Crystal; Space group; Functional; Remark; Result
C10H10N4OS; No. 2; r²SCAN+rVV10; -; "rate of change of the band gap with pressure -126 meV/GPa; computed hydrostatic deformation potential of the gap (dE_g/dlnV) 1.63 eV; computed volume deformation potential of the minimum direct band gap 1.30 eV; B 12.9 GPa"
HfCuAu; P4/mmm; DFT (r2SCAN); metallic, and in good metals electrons carry most of the heat; "Pugh's ratio B/G 4.08; longitudinal sound velocity vL 3.81 km/s; shear wave velocity 1.64 km/s; vm 1.85 km/s; Debye temperature 216 K; amorphous limit of the lattice thermal conductivity 0.60 W/m·K"
Zr2VAlN; No. 123; DFT (r2SCAN); -; "number of electrons in occupied 4d states per Zr atom 3.0; DOS-weighted average of E − EF over occupied Zr 4d states -2.50 eV; number of electrons in occupied 3d states per V atom 3.7; DOS-weighted average of E − EF over occupied V 3d states -1.88 eV; number of electrons in occupied 3p states per Al atom 2.4; DOS-weighted average of E − EF over occupied Al 3p states -2.64 eV"
Rb5KI6; No. 12; r²SCAN+rVV10; -; "EFG tensor eigenvalue Vzz for K -0.028 ×10²¹ V/m²; η of the EFG at K 0.34; magnitude of the K quadrupole coupling constant 0.041 MHz; K NQR frequency ν_NQR (highest line) 0.021 MHz"
Y2MgZn7; No. 115; DFT (r2SCAN); metallic, and in good metals electrons carry most of the heat; "Pugh's ratio B/G 3.84; longitudinal sound velocity vL 4.15 km/s; shear wave velocity 1.82 km/s; vm 2.06 km/s; Debye temperature 232 K; amorphous limit of the lattice thermal conductivity 0.62 W/m·K"
C11H11NO3S; No. 2; r²SCAN+rVV10; -; "H–O nearest-neighbor distance 1.02 Å; C–H nearest-neighbor distance 1.08 Å; C–O nearest-neighbor distance 1.22 Å; C–N nearest-neighbor distance 1.37 Å; dNN(C–C) 1.39 Å; C–S nearest-neighbor distance 1.74 Å"
CaBi2TcO6; No. 14; r²SCAN shifted to the HSE06 gap; -; "static refractive index n(0) 2.41; optical permittivity ε_opt 5.80; index of refraction at 589 nm 2.53; long-wavelength birefringence 0.045; optical birefringence at 589 nm 0.050; Abbe value 13"
Na3LaU2N6; C2/m; DFT (r2SCAN); -; "formation energy relative to the convex hull 0.0 meV/atom; cohesion energy 5.07 eV/atom; crystallographic density Dx 6.80 g/cm³; spin-orbit-corrected formation energy per atom -1.203 eV/atom"